Calculated properties

According to r²SCAN, Mo substituting for Co at the coincidence interface of Si-terminated CoSi$_2$(111) with Ru(0001) (most stable site, 1 solute atom per 0.86 nm² of interface area, commensurate at 7:13 surface cells, rotation 5.2°, ε(Ru) = 2% and 2%) (remark: an idealized interface, with no sites tried inside the Ru) has a nearest Si neighbor distance of the Mo solute of 2.54 Å, a nearest Ru neighbor distance of the Mo solute of 2.79 Å, a Bader charge of the molybdenum solute of 0.31 e and a Voronoi volume of the Mo solute of 14.4 Å3.